First-principles data

| crystal | case | theory | remark | result |
|---|---|---|---|---|
| low-cristobalite SiO2(101) with 4.9 Si–CH3 per square nanometre | etch step (*O)3Si(CH3) + HF(g) + H2O(g) → (*O)2SiF(CH3) + *OH + H2O(g) (HF breaking the Si-O back bond, with H2O as the proton's relay), simulation cell of 1.63 nm² | r²SCAN+rVV10 | this method missed its lab check on barriers | activation energy from the adsorbed state 1.35 eV; energy of the transition state with respect to the infinitely separated reactants 0.36 eV; reverse barrier from an intermediate 0.09 eV |
| Ge(100)-(2×1) saturated with coadsorbed OH and H (one of each per dimer, OH in a same-side arrangement along the row) | etch step (*Ge)2(*GeH)Ge(OH) + H2O(g) → (*Ge)2Ge(OH)2 + *GeH2 (H2O breaking the Ge-Ge dimer bond), reacting Ge with initial Ge–O 1.80 Å and Ge–Ge 2.44, 2.45, 2.51 Å, 2.51 Å bond cleaved, 1.28 nm² supercell | HSE06-D3(BJ)//r²SCAN+rVV10 with a ωB97M-V cluster correction | r2SCAN+rVV10 missed its lab check on barriers | activation energy from the adsorbed state 1.32 eV; energy of the transition state with respect to the infinitely separated reactants 0.70 eV; backward barrier 0.91 eV |
| Si(100)-(2×1), with one H on each dimer atom | reaction Si-H* + In(acac)3 → Si-In(acac)2* + Hacac (ligand exchange on a hydrogen-ended surface), 1.18 nm² cell | rev-vdW-DF2//r²SCAN+rVV10 | not checked against measurements; crowded by its periodic images | activation energy from the adsorbed state 1.55 eV; barrier height measured from the separated reactants 0.76 eV; reverse barrier from the adsorbed products 1.46 eV; effective barrier with desorption included (largest climb from any state to a later one along the reaction path) 1.55 eV |
| (0001) surface of β-Si3N4 terminated by NH2 (6.0 nm⁻²) and NH (6.0 nm⁻²) | etch step (*N)2(*NH)GeF + HCl(g) → (*N)2GeClF···*NH2 (HCl adding across the Ge-N back bond (to *NH); Ge in place of the reacting Si atom), simulation cell of 1.50 nm² | rev-vdW-DF2//r²SCAN+rVV10 | r2SCAN+rVV10 missed its lab check on barriers; a higher saddle may lie on the way; a proton is already shared or passed in the adsorbed state | activation energy from the adsorbed state 1.25 eV |